* bare a-InGaZnO4, surface Zn atom (bonded to 3 O, and to Br of the adsorbate; 1.5 Å below the adsorbate-free surface's top heavy atom; one of 2 alike) beside reacted HBr (split into Br (on Zn) and H (on O)), coverage 0.86 per nm²: PBEsol ΔSCF on r²SCAN+rVV10 geometries (remark: its lab check passed, but had no case like this; one small patch, and a learned potential made the glass; other products may be lower) binding energy offset of the zinc 2p3/2 photoemission peak from the substrate's own peak 0.34 eV